DFT results

| crystal | case | functional | shortest bond from adsorbate Ta to surface Cl [Å] | largest change in Ta-Cl bond length on adsorption [Å] |
|---|---|---|---|---|
| TaCl5 adsorbed on Ge(100)-(2×1), with one Cl on each dimer atom | coverage 0.78 per nm², intact | r²SCAN+rVV10 | 2.84 | 0.062 |